First-principles data

trigonal Ba3BiSb2O9 (P-3m1) | r2SCAN | shortest Sb–O distance 2.00 angstrom | shortest Bi–O distance 2.30 angstrom | shortest Ba–O distance 2.98 angstrom
orthorhombic La4Cu3Ge (Pmm2) | r2SCAN | crystal density 6.62 g cm⁻³
triclinic Mn2Cu (P-1) | r2SCAN | V_zz(Cu) -1.84 ×10²¹ V/m² | Cu-site field-gradient asymmetry parameter 0.23 | Cu NQCC (absolute value) 9.80 MHz | highest ν_NQR(Cu) 4.94 MHz
tetragonal Zr2Nb2Ru (I4/mmm) | r2SCAN | C11 257 GPa | C12 95.4 GPa | C13 107 GPa | C33 250 GPa | C44 42.8 GPa | C66 51.8 GPa
rhombohedral BiScS3 (R3c) | r²SCAN shifted to the HSE06 gap with spin–orbit coupling | long-wavelength refractive index 3.07 | optical permittivity ε_opt 9.43 | RI at 589 nm 3.70 | birefringence Δn at long wavelengths 0.127 | birefringence Δn at 589 nm 0.228 | energy at which direct absorption first reaches 1 per micrometre 1.80 eV
monoclinic C18H15N3O (P2_1) | r²SCAN+rVV10 | average Bader volume of C 10.8 Å^3 | average Bader volume of H 6.3 Å^3 | average Bader volume of O 14.6 Å^3 | average Bader volume of N 13.1 Å^3
orthorhombic Na3P11 (Pbcn) | r2SCAN | minimum P–P interatomic distance 2.17 angstrom | shortest Na–P distance 2.92 angstrom
monoclinic K2NdPmS4 (P2/m) | r²SCAN+rVV10 shifted to the HSE06 gap | index of refraction at 589 nm for light polarized perpendicular to the ab-plane 2.18 | b-axis refractive index at 589 nm 2.34 | a-axis refractive index at 589 nm 2.34
rhombohedral GdInTe2 (R-3m) | r²SCAN+rVV10 | energy above hull (E_hull) 20 meV/atom | cohesive energy of the solid 4.11 eV/atom | crystal density 6.49 g cm⁻³ | formation energy with SOC -1.110 eV/atom
Ba3Pt2Sn7 (Cmmm) | r2SCAN | reflectance at 450 nm 46 % | reflectance at 550 nm 53 % | reflectance at 633 nm 58 % | reflectance at 650 nm 58 %
monoclinic Na3YbTa4O12 (Pm) | r2SCAN | 5d-projected local density of states at the Fermi level per eV per ytterbium atom 0.024 | 4f-projected local density of states at the Fermi level per eV per ytterbium atom 0.61 | 5d-projected local density of states at the Fermi level per eV per tantalum atom 0.79 | 2p-projected local density of states at the Fermi level per eV per oxygen atom 0.021
ScMnRuAl (F-43m) | r2SCAN | average Bader volume of Sc 10.0 Å^3 | average Bader volume of Mn 15.8 Å^3 | average Bader volume of Ru 25.3 Å^3 | average Bader volume of Al 10.1 Å^3